Calculated properties

1. Al1 Ca1 H6 Na1 (space group No. 216): QSGW E_g^dir (QSGW) 5.47 eV
2. Ir1 K1 Te2 (space group No. 166): QSGW E_g^dir (QSGW) 1.83 eV
3. Au1 Cs1 (space group No. 221): QSGW E_g^dir (QSGW) 3.34 eV